1. Ag₈Cd₃Ge₄TaTe₁₂Se₄ (001) in No. 8: r²SCAN+rVV10 surface energy σ 0.31 J/m²
2. Fe₈Co₂Si (112) in No. 12: r2SCAN surface energy σ 2.40 J/m²
3. V3Co in Pm-3n, (211) surface, no spin: r2SCAN surface energy σ 3.26 J/m²
4. Pt4Ag in R-3m, (01-18) surface: r2SCAN surface energy σ 1.55 J/m²
5. chalcopyrite AgInS₂ (102) in No. 122: r²SCAN+rVV10 surface energy σ 0.61 J/m²
6. Cu5Au6 in Immm, (001) surface: RPBE surface energy σ 0.79 J/m²
7. Li₃LaAs₂ (0001) in No. 164: r2SCAN (remark: may be polar) surface energy σ 0.84 J/m²
8. Mg₄Ga₈TiSn₃N₁₆ (101) in No. 119: r2SCAN (remark: may be polar) surface energy σ 2.23 J/m²
9. TiSiO₄ (311) in No. 65: r2SCAN surface energy σ 1.01 J/m²
10. CaY2Te4 in P2/m, (111) surface: r2SCAN surface energy σ 0.35 J/m²
11. Pb15CuS48 in Cm, (10-1) surface: r²SCAN+rVV10 surface energy σ 0.24 J/m²
12. Sc₂OsRh (110) in No. 225: r²SCAN+rVV10 surface energy σ 2.40 J/m²
13. Cs₁₆IF₁₅ (210) in No. 225: r2SCAN (remark: perhaps lowered by a distortion) surface energy σ 0.14 J/m²
14. La5Al2 in C2/c, (010) surface: r2SCAN surface energy σ 0.83 J/m²
15. Zr₂Al (211) in No. 140: r2SCAN surface energy σ 1.77 J/m²
16. Li₄Ti₁₁O₂₄ (100) in No. 1: r2SCAN surface energy σ 0.74 J/m²
17. CuSn2Sb3 in Cc, (100) surface: r2SCAN surface energy σ 0.49 J/m²
18. MgZn₄S₅ (100) in No. 82: r2SCAN surface energy σ 0.73 J/m²
19. U₃Co₂Si₇ (131) in No. 65: r2SCAN surface energy σ 1.56 J/m²
20. Sr₅Bi₂O₂ (211) in No. 123: r2SCAN surface energy σ 0.68 J/m²
21. Nd2PdO4 in Cmce, (110) surface: r2SCAN surface energy σ 1.37 J/m²
22. Be₂Sn₂AsP₃ (001) in No. 5: r2SCAN surface energy σ 1.03 J/m²
23. Ho₃Cu₇Si₄ (111) in No. 12: r2SCAN surface energy σ 1.56 J/m²
24. InIrO4 in P2/c, (11-1) surface: r²SCAN+rVV10 surface energy σ 1.26 J/m²
25. Y₂CuGe (001) in No. 38: r2SCAN surface energy σ 0.88 J/m²
26. Zr₄ReO₃(PO₄)(P₂O₇)₃ (001) in No. 1: r2SCAN surface energy σ 0.79 J/m²
27. BaSr₄Ti₅O₁₅ (101) in No. 123: r2SCAN surface energy σ 1.32 J/m²
28. Ba2CoSi2O7 in P-421m, (001) surface: r2SCAN surface energy σ 0.97 J/m²
29. LaPtSn (112̄0) in No. 189: r²SCAN+rVV10 surface energy σ 1.37 J/m²
30. Co7Pt in Fm-3m, (110) surface: PBEsol surface energy σ 2.69 J/m²
31. ThAl3 in P63/mmc, (10-10) surface: r2SCAN surface energy σ 1.26 J/m²
32. K3CuS2 in R-3c, (01-12) surface: r2SCAN surface energy σ 0.33 J/m²